Computed values

| Crystal | Case | Method | Remark | Quadrupole coupling C_Q of ¹⁷O [MHz] | Field-gradient asymmetry η |
|---|---|---|---|---|---|
| amorphous phase of InGaZnO₄ (3 K/ps quench) | O atom (bonded to 1 In, 1 Ga and 1 Zn; 3.20 Å from the defect) at interstitial H (charge -1; as H on metal; nearest metals In at 1.7 Å, Zn at 2.5 Å, Ga at 2.7 Å, Ga at 2.7 Å and Ga at 3.6 Å) | r2SCAN | such values missed their lab check; a learned potential made the glass; usually not the lowest form at this charge; includes a lasting rearrangement of the glass | 3.21 | 0.72 |